DFT results

With GGA-PBEsol, we obtain for the neutral As_Nb defect (next to 2 As and 4 P) in ordered Ta₀.₅Nb₀.₅As₀.₅P₀.₅ [Cm] (36-atom host supercell) a mean outward shift of the defect site's first shell of neighbours of 0.034 Å and a largest shift of a host atom of 0.149 Å.
In experiments on Bi (phase not stated), the mean surface energy is 0.5 J/m² (513 K). Calculations on a (112̄0)-oriented surface of Bi-I (4.5 Å thick layer) with GGA-PBEsol yield a surface energy of 0.33 J/m2.
With GGA-PBEsol, we obtain for a (001)-oriented film of TiMo (t_film ≈ 10 Å, surface ∥ parent {211}_cubic, outermost Ti → Al) a density of states within about 0.2 eV of the Fermi level of 0.827 states/eV per atom.
With r2SCAN+rVV10, we obtain for the Cr_Nb defect in NbWSe₄ [P6̄m2] (1 of 4 replaced) a density of states within about 0.4 eV of the Fermi level of 0.200 states/eV per atom, a spin polarisation near the Fermi level of -37.96 %, a net spin moment of the cell of 2.657 μB and a largest spin moment on one atom of 2.443 μB.
With GGA-PBE, we obtain for a (110)-oriented surface of ZnO [F4̄3m] (9.8 Å thick layer) a surface energy of 0.88 J/m2.
Calculations on the (100) surface of PdNiSi2 [Pmn21] (11.9 Å film) with LDA yield a calculated band gap of 0.00 eV.
With GGA-PBE, we obtain for Si substituting for Sb (site 1 of 2) in Al6Sb4AsP [P2] (1 in 8) a lattice constant a of 5.955 Å, a lattice constant b of 5.955 Å, a lattice constant c of 9.527 Å, a mean distance from the doped site to its 4 nearest neighbours of 2.452 Å and a change in volume per atom of -2.208 %.
Calculations on the (100) surface of RhTe2 [Pnnm] (10.8 Å film) with GGA-PBEsol yield a density of states within about 0.2 eV of the Fermi level of 0.798 states/eV per atom.